Computed values

crystal; symmetry; system; functional; result
HgAg4Ge2O7; Cc; -; MACE-MPA-0+D3(BJ) (machine-learned potential); bulk modulus 65 GPa
ordered Cs1.5K0.5AgAs; Pm; on the lattice of Cs3KAg2P2; DFT-LDA; hole mass (harmonic mean over directions) 1.595 m_e
Hg2BaP2; P-3m1; -; DFT (PBEsol); lowest optical phonon at the zone centre (negative if imaginary) 43.28 cm⁻¹
ZnGeO3; R-3c; on the lattice of ZnSnO3; PBE0; theoretical smallest direct gap 2.316 eV